Q: What does rev-vdW-DF2 give for an atomically thin sheet of GeSb2S4 (uniaxial strain of +2.4% in the sheet plane, transverse to the shortest primitive vector, no Poisson relaxation)?
A: The mean nearest-neighbor separation is 2.657 angstrom, the separation of the outermost nuclei along the surface normal is 9.924 angstrom, the shortest S nearest-neighbour distance is 2.510 angstrom and the maximum distance from S to its first-shell neighbors is 2.900 angstrom.

Q: What does GGA-PBE give for Zr2GeSiO8 (P3m1) (remark: doubtful: it includes the strain energy of another functional's geometry)?
A: The E_f is -2.6 eV per atom.

Q: What does GGA-PBE give for K2CdSiSe4 (I-4) (+1% uniaxial strain along [110])?
A: The mean atomic volume is 31 Å³ per atom.

Q: What does PET-MAD-S 1.6 (machine-learned potential) give for tetragonal Li2La2Zr3Se10 (I4/mmm) (under 4 GPa)?
A: The mean atomic volume is 23 Å³ per atom.